Q: What does PBEsol on HSE06 geometries give for a C dangling bond (backed by three C, a C on a Si site of the top layer) (charge 0; spin moment 1 μB; 1.1 Å into the 4H-SiC from the interface at the Si face (0001) of 4H-SiC; nearest its centre are C at 0.0 Å, C at 1.6 Å and C at 1.6 Å) in a stack of SiO₂/4H-SiC (polar faces, model 4) (remark: atoms' shifts narrowly missed their lab check; one small model of the interface)?
A: The initial-state C 1s binding-energy shift caused by the defect (one atom 0.0 Å from the defect's centre) is 0.00 eV, the initial-state C 1s binding-energy shift caused by the defect (mean over 3 atoms 1.6 Å from the defect's centre) is 0.16 eV, the initial-state Si 2p binding-energy shift caused by the defect (mean over 3 atoms 2.8 Å from the defect's centre) is 0.10 eV, the initial-state C 1s binding-energy shift caused by the defect (one atom 2.8 Å from the defect's centre) is 0.03 eV, the initial-state Si 2p binding-energy shift caused by the defect (mean over 5 atoms 3.0 Å from the defect's centre) is 0.05 eV and the initial-state Si 2p binding-energy shift caused by the defect (one atom 3.1 Å from the defect's centre) is 0.05 eV.